DFT results

FeRu(BO3)2 (P-1)
functional: r2SCAN+U
formation energy from the elements: -2.00 eV/atom

Ca5Sb3H (#193)
functional: DFT-PBE
formation energy from the elements: -0.98 eV/atom

LuHfNbO6 (Cm)
functional: DFT (r2SCAN)
formation energy from the elements: -3.45 eV/atom

Li2OHCl (#63)
functional: r2SCAN+rVV10
formation energy from the elements: -1.85 eV/atom